Calculated properties

Si substituting for Ru at the Σ5 (210)[001] symmetric tilt grain boundary in CsCl-type RuAl, substituting on the most open Ru site, one solute atom per 1.19 nm² by r2SCAN meta-GGA (remark: not checked against measurements) => segregation energy from substitutional solution in the RuAl bulk (negative when the solute is bound) -2.33 eV